Within HSE06, SbSrZn [C2/m] is found to have a calculated direct gap Eg^dir of 0.98 eV, a calculated band-gap energy (incl. SOC) of 0.70 eV and a calculated min. direct gap (incl. SOC) of 0.94 eV.